r²SCAN+rVV10 predicts that Y₂AtBr₂ in C2/m has an average electron effective mass of 2.40 m_0.